Simulation summary

With PBEsol, we obtain for VPd7 (I4/mmm) an atomic volume of 14.3 Å^3/atom.